Computed values

At the HSE06 level, PbSnCdSe₃ (I4mm) shows a computed band gap of 0.00 eV.
At the vdW-DF-C09 level, Pt₃Ni (P4/mmm) ([001] axis strained by +1.6%, remaining dimensions unchanged) shows a computed band gap of 0.00 eV.
At the mBJ level, K₄WO₅ (I4) shows a computed band gap of 5.06 eV.
At the DD-r²SCANH level, CsInSe₂ (C2/c) shows a computed band gap of 3.76 eV. When CsInSe2 (phase not stated) is measured, the band gap is 2.81 eV.
According to r²SCAN, MnCuCo₄Sn₂ (P4/mmm) (under biaxial strain of +1.5% in the (001) plane, other dimensions fixed) (remark: doubtful: it relaxed to a cell whose proportions differ from the given one's by over 8%) has a computed band gap of 0.00 eV.
According to PBEsol, ordered Cd₂SnS₀.₅Te₂.₅ (P3m1) has a computed band gap of 0.00 eV.
At the r²SCAN+SOC level, TiNbRh₆Pb₄ (Cmmm) shows a computed band gap of 0.00 eV.
According to HSE06, MnAlB (C2/m) has a computed band gap of 0.70 eV.
According to SCAN+rVV10, Co₈BC₃ (C2/m) (spin-paired calculation) has a computed band gap of 0.00 eV.
At the HSE06 level, Ga4SnSb2Te (Fmm2) shows a computed band gap of 0.36 eV.
At the PBEsol+SOC level, AgErS₂ (R3̄m) shows a computed band gap of 0.00 eV.
According to HSE06+D3(BJ), C₆H₈N₂S₂ (P2₁/c) (P = 4.5 GPa) has a computed band gap of 1.93 eV.